Computed values

With PET-OMat-S (machine-learned potential), we obtain for Cu2AuBa [R-3m] an E_f of -0.25 eV per atom.
Calculations on Zn2Mg2PbSeTe4 [Cm] with r²SCAN yield an E_f of -0.77 eV per atom.
With PET-OMat-S (machine-learned potential), we obtain for W2Ti [P63/mmc] an E_f of 0.08 eV per atom.
Calculations on YMg5 [Cmmm] with r²SCAN yield an E_f of -0.05 eV per atom.
Calculations on Zr3HfSiC2 [Cmcm] with MACE-MPA-0 (machine-learned potential) yield an E_f of -0.80 eV per atom.
With HSE06+D3(BJ), we obtain for PtTaS2Te2 [P3m1] (remark: doubtful: it includes the strain energy of another functional's geometry) an E_f of -0.54 eV per atom.
Calculations on AuNi2Ta2 [P4/mbm] with PBEsol yield an E_f of -0.23 eV per atom.
With RPA@r²SCAN, we obtain for SrPdP [P63/mmc] (remark: doubtful: it includes the strain energy of another functional's geometry) an E_f of -1.05 eV per atom.
With r²SCAN, we obtain for CoZrSi [P63mc] an E_f of -0.71 eV per atom.
With r²SCAN, we obtain for BiPd6Pb [Amm2] an E_f of -0.28 eV per atom.
Calculations on CdZn2Sn3S3Se3 [Cm] with PBEsol yield an E_f of -0.42 eV per atom.
With MACE-MPA-0 (machine-learned potential), we obtain for HNiS2 [Pmn21] (remark: doubtful: it includes the strain energy of another functional's geometry) an E_f of -0.23 eV per atom.
Calculations on La2NaO3H [Immm] with rVV10 (remark: doubtful: it includes the strain energy of another functional's geometry) yield an E_f of -2.49 eV per atom.
Calculations on RuMoNb2 [P4/mmm] with PBEsol yield an E_f of -0.22 eV per atom.
Calculations on Pb5SSe4 [I4/m] with r²SCAN yield an E_f of -0.68 eV per atom.
Calculations on RhIrZrMg [P-42m] with HSE06 yield an E_f of -0.94 eV per atom.
With vdW-DF-C09, we obtain for PtV3TiZr [R3m] (remark: doubtful: it includes the strain energy of another functional's geometry) an E_f of -0.39 eV per atom.
Calculations on FeMn2TiO6 [R3] with OFR2 (remark: doubtful: it includes the strain energy of another functional's geometry) yield an E_f of -2.09 eV per atom.
With SevenNet-l3i5 (machine-learned potential), we obtain for ScYCs2Te4 [P-3m1] an E_f of -1.33 eV per atom.
Calculations on LaSiBi2 [P4/mmm] with PBEsol yield an E_f of -0.38 eV per atom.
With MACE-MPA-0 (machine-learned potential), we obtain for LaMnRuP2 [F222] an E_f of -1.01 eV per atom.
Calculations on Sr2SBr2 [R-3m] with r²SCAN+rVV10 yield an E_f of -2.54 eV per atom.
Calculations on Te2AsPCl2 [Cm] with r²SCAN+D3(BJ) yield an E_f of -0.30 eV per atom.
Calculations on SnCoLa5 [P4/mmm] with PBEsol yield an E_f of -0.29 eV per atom.